First-principles data

bixbyite indium sesquioxide in Ia-3, Zn–Sn complex (Zn(In)–Sn(In)), charge +1, spin 1/2, on the In site with 6 O at a mean 2.19 Å and the In site with 6 O at a mean 2.19 Å, about C1 symmetry, nucleus: In with 6 O at 2.15 to 2.27 Å, 2.27 Å from the atom with the most spin by r2SCAN on HSE06 geometries (remark: a lower, rearranged state exists) => quadrupole coupling eQVzz/h of ¹¹⁵In 156 MHz, net spin on the atom (in its Voronoi cell) -0.005 electrons